In2Ga4ScAlSe12 (P1), +1.5% biaxial strain in the (010) plane by DFT-PBEsol -> hole mass (harmonic mean over directions) 0.695 m_e, energy relative to the unstrained cell 1.764 meV/atom, mean in-plane stress, positive in tension 0.807 GPa
PbZnS2 (P-6m2, #187) by rVV10 (remark: doubtful) -> hole mass (harmonic mean over directions) 1.066 m_e
NaGe3P3 (Pmc21, #26), ε_biax = -1% in the (001) plane by DFT-PBE (remark: doubtful) -> hole mass (harmonic mean over directions) 0.834 m_e
Zn2GaIn3O8 (Cm) by DFT-PBEsol -> hole mass (harmonic mean over directions) 0.761 m_e
MoTe4Br (P-1, #2), pressure: 2 GPa by DFT-PBE (remark: doubtful) -> hole mass (harmonic mean over directions) 0.684 m_e
protactinium oxytribromide (C2/m, #12) by rVV10 (remark: doubtful) -> hole mass (harmonic mean over directions) 2.093 m_e
Pb4S2SeTe (P2/m) by revTPSS (remark: doubtful: the gap is so narrow that the bands may be inverted) -> hole mass (harmonic mean over directions) 0.119 m_e
Cd2Zn2S3Se (P3m1, #156) by DFT-r2SCAN -> hole mass (harmonic mean over directions) 0.404 m_e, shear modulus (Hill average) 22.50 GPa, Young's modulus (Hill average) 60.46 GPa, elastic constant C11 94.17 GPa, elastic constant C12 50.13 GPa
K2BiAsSnS6 (P3, #143), (0001) biaxial strain, ε∥ = +3%, ε⊥ = 0 by DFT (LDA) -> hole mass (harmonic mean over directions) 0.858 m_e, energy relative to the unstrained cell 12.63 meV/atom, mean in-plane stress, positive in tension 2.604 GPa
SnSi2GeO8 (C2) by DFT-PBEsol -> hole mass (harmonic mean over directions) 3.252 m_e
Ga5AlN6 (R3) by TPSS -> hole mass (harmonic mean over directions) 0.444 m_e
Ba2PbHfO6 (P4/mmm) by PBE+U (remark: doubtful) -> hole mass (harmonic mean over directions) 1.242 m_e
Mg2TiGeO6 (R3, #146), ε_biax = +1.2% in the (0001) plane by RPBE (remark: doubtful) -> hole mass (harmonic mean over directions) 2.022 m_e
InGa2N3 (I-4m2, #119), under uniaxial strain of -1% in the [001] direction by DFT (LDA) -> hole mass (harmonic mean over directions) 0.230 m_e
KBiTi2O6 (Pmm2, #25) by DFT-PBE (remark: doubtful) -> hole mass (harmonic mean over directions) 1.430 m_e
Ba2SrTi3O9 (P-3m1, #164) by vdW-DF-C09 -> hole mass (harmonic mean over directions) 1.112 m_e
Sc7InN8 (P2/m, #10), ε_biax = -3% in the (001) plane by DFT-PBE (remark: doubtful: the gap is so narrow that the bands may be inverted) -> hole mass (harmonic mean over directions) 0.407 m_e
moissanite-6H (silicon carbide), (0001) biaxial strain, ε∥ = +1.5%, ε⊥ = 0 by PBEsol+D3(BJ) -> hole mass (harmonic mean over directions) 0.517 m_e; vs experiment: unstrained SiC (6H, P63mc): hole mass 1 m_e (single overall value)
ScInN2 (R-3m) by DFT-PBEsol -> hole mass (harmonic mean over directions) 0.403 m_e
WO3 (Pm-3m), -0.5% biaxial strain in the (001) plane by DFT-r2SCAN (remark: doubtful) -> hole mass (harmonic mean over directions) 1.641 m_e
InAlO3 (C2/m, #12) by DFT (LDA) (remark: doubtful) -> hole mass (harmonic mean over directions) 0.881 m_e
Mg7ZnSe8 (Cmmm, #65) by DFT-r2SCAN (remark: doubtful) -> hole mass (harmonic mean over directions) 0.639 m_e
KLaSn2O6 (P4/mmm, #123) by DFT (LDA) (remark: doubtful) -> hole mass (harmonic mean over directions) 2.112 m_e
GeSi3O8 (Pmmm, #47), ε_biax = +0.8% in the (001) plane by vdW-DF-cx -> hole mass (harmonic mean over directions) 1.248 m_e, energy relative to the unstrained cell 2.525 meV/atom, mean in-plane stress, positive in tension 5.961 GPa
KNaSbNbO6 (F-43m, #216), ε_biax = +3% in the (110) plane by mBJ (remark: doubtful) -> hole mass (harmonic mean over directions) 1.892 m_e
Pb2TiSnO6 (P4/mmm, #123) by DFT-PBEsol -> hole mass (harmonic mean over directions) 0.469 m_e
SnSi5Ge6 (Cm, #8) by DFT-r2SCAN -> hole mass (harmonic mean over directions) 0.145 m_e
tetragonal PbTiO3 (P4mm), +1.5% biaxial strain in the (001) plane by DFT-PBE (remark: doubtful: it relaxed to a cell whose proportions differ from the given one's by over 8%) -> hole mass (harmonic mean over directions) 0.592 m_e, energy relative to the unstrained cell 3.004 meV/atom, mean in-plane stress, positive in tension 2.142 GPa
GeSc4Te7 (P-3m1) by DFT-PBE -> hole mass (harmonic mean over directions) 0.346 m_e
cristobalite-like boron phosphate by DFT-PBE (remark: doubtful) -> hole mass (harmonic mean over directions) 3.846 m_e
SnWO5 (Cc, #9), under uniaxial strain of -1% in the [010] direction by TPSS (remark: doubtful) -> hole mass (harmonic mean over directions) 8.272 m_e
Ca5ZnO6 (P-6m2, #187), ε_biax = -1.5% in the (0001) plane by DFT-PBE (remark: doubtful) -> hole mass (harmonic mean over directions) 4.221 m_e